First-principles data

Calculations on a Pd atom occupying an Al lattice site in alpha-Al2O3 (charge -1, spin 1, about C3 symmetry, nucleus: Al with 6 O at 1.81 to 1.99 Å, 3.56 Å from the atom with the most spin, mean of 3 alike) with HSE06 (remark: the isotropic part lacks core polarization) yield an isotropic ²⁷Al hyperfine coupling a of 1.13 MHz and an axial ²⁷Al hyperfine coupling b (A∥ = a + 2b) of 0.49 MHz.

Calculations on the Si-Ge oxidation reaction of Si(GeH3)(OH)F-GeH3 (a molecular model of SiGe) with aqueous peroxyacetic acid (3 further explicit waters, etchant at 1 mol/L, multistep oxidation) with r2SCAN-D4/SMD//B3LYP-D4 (remark: this method missed its lab check; the change with temperature is unreliable; ωB97M-V's barriers for Ge and SiGe are far above those from measured etch rates) yield a log10 of the Eyring rate per bond in s⁻¹ (80 °C, 1 mol/L of etchant) of 5.9.

Calculations on the S–vacancy pair (Va_C–S_C) in diamond (C) (in the lowest form on its migration path) with PBEsol (remark: the same calculation in r2SCAN missed its lab check) yield a relaxation volume (charge 0) of 1.2 Å³.

Calculations on the reaction of H3O⁺(aq) with the SiO2 model cluster Si(OH)2F-OSi(OH)3 that hydrolyzes the Si–O bond (4 further explicit waters, etchant at 1 mol/L, associative path) with r2SCAN-D4/SMD//B3LYP-D4 (remark: this method missed its lab check; probably too high, as the hydronium must stay beside the bond) yield a Gibbs energy of the reactant complex relative to the separated reactants (25 °C) of 7.3 kJ/mol, a Gibbs energy of the first transition state relative to the separated reactants (Si-O forms, 25 °C) of 42.3 kJ/mol, a Gibbs energy of the second intermediate relative to the separated reactants (adduct, 25 °C) of 48.3 kJ/mol, a Gibbs energy of the third transition state relative to the separated reactants (H transfer, 25 °C) of 56.3 kJ/mol, a Gibbs energy of the third intermediate relative to the separated reactants (adduct, 25 °C) of 58.8 kJ/mol and a Gibbs energy of the fourth transition state relative to the separated reactants (Si-O breaks, 25 °C) of 60.2 kJ/mol.

With PBEsol on HSE06 geometries, we obtain for a Tc atom occupying an Al lattice site in wurtzite AlN (charge +1, spin 1/2, about Cs symmetry, nucleus: Al with 4 N at 1.87 to 1.92 Å, 2.97 Å from the atom with the most spin, mean of 2 alike) a quadrupole coupling eQVzz/h of ²⁷Al of 5.00 MHz and a net spin on the atom (in its Voronoi cell) of 0.003 electrons.

Calculations on an O atom (neighbours Ga at 1.81 Å (which has 5 O), Ga at 1.84 Å (4 O), Zn at 2.06 Å (4 O)) in a-GaZnO (Ga:Zn = 1:1) (defect-free, quenched sample 3, 1 eV broadening, energy scale calibrated to ZnO's measured peak) with LAK with a full core hole on r2SCAN geometries (remark: not checked against measurements; a learned potential made the glass) yield a peak cross-section of the O K-edge absorption (1st of 3 peaks) of 0.92 Mb, a peak cross-section of the O K-edge absorption (2nd of 3 peaks) of 1.20 Mb and a peak cross-section of the O K-edge absorption (3rd of 3 peaks) of 0.41 Mb.

With r2SCAN, we obtain for Sr on Hf's site next to Y on Zr's site in HfZrO4 [Pc] (polar orthorhombic phase, Hf and Zr in alternate (001) planes, charge -1, atom: Sr with 8 O at 2.34 to 2.92 Å, part of the defect) a Bader charge of Sr (ground state) of 1.60 e.

With r2SCAN+rVV10, we obtain for an O atom (in CH3O3S; bonded to S, and to Y of the surface; one of 3 alike) of the adsorbed product of the step OH* + MeSO3H → O3SMe* + H2O on (111) facet of Y2O3 in the bixbyite structure, hydroxylated to 3.1 bridging OH per nm² (coverage 0.52 per nm²) (remark: the product may have lower forms) a bond length O-S of 1.46 Å, a bond length O-Y (to the surface) of 2.43 Å and a height above the adsorbate-free surface's top heavy atom of 0.8 Å.

With ωB97M-V/SMD//B3LYP-D4, we obtain for Ti-O hydrolysis TS in water, Ti(OH)F2-OTi(OH)3 cluster model of TiO2 (3 further explicit waters, in pure water, hydrolysis; at this point: Ti-O breaks) a Ti-O Wiberg bond order (bond to the leaving group) of 0.04, an intrinsic atomic orbital charge on the central Ti of 1.47 e and an intrinsic atomic orbital charge on the leaving O of -0.79 e.

Calculations on an O atom (bonded to 4 In at 2.10 to 2.38 Å) in amorphous In-Ga oxide (In:Ga = 3:1) (defect-free, quenched sample 5) with r2SCAN (remark: such values missed their lab check; a learned potential made the glass) yield a quadrupole coupling C_Q of ¹⁷O of -3.04 MHz and a field-gradient asymmetry η of 0.59.

With PBEsol, we obtain for Cu in place of Si at the CSL interface of tetragonal MoSi2(110) with body-centered cubic Ta(110) (one solute atom per 1.06 nm², matched at 3:7 surface cells, rotated by 24.7°, Ta strained by 1.4% and -3.1%) (remark: the same calculation in r2SCAN missed its lab check; an idealized interface, with no sites tried inside the Ta; the conductor would break within itself first) a Rice-Wang change in the work of separation per solute atom (negative if embrittling) (solute on the MoSi2 fracture surface) of -0.60 eV.

With r2SCAN-D4//PBE0-D3(BJ), we obtain for the gas-phase reaction Zn(C2H5)2 → Zn(CH3CH) + C2H6 (remark: not checked against measurements) a reaction enthalpy at 298 K of 230.0 kJ/mol.